Calculated properties

The reaction O-SiH2(NHtBu)* + H2O + H2O → O-SiH2(OH)* + tBuNH2 + H2O (co-reactant's ligand exchange; following O-H* + SiH2(NHtBu)2 → O-SiH2(NHtBu)* + tBuNH2; the grafted Si is bonded to one O of the surface) on α-cristobalite SiO<sub>2</sub>(101) with 4.9 single Si-OH groups per nm² (1.63 nm² cell) was studied in ωB97M-V//r2SCAN+rVV10 (remark: not checked against measurements), where its ΔE<sub>coads</sub>, both molecules before reaction, negative means bound equals -1.13 eV, its ΔE<sub>rxn</sub> from the separated reactants to the separated products equals -0.10 eV, its E(separated products, best site found) − E(separated reactants) equals -0.32 eV, its E(adsorbed products) − E(separated reactants), before desorption equals -1.26 eV and its desorption energy E<sub>des</sub> of both volatile products equals 1.16 eV.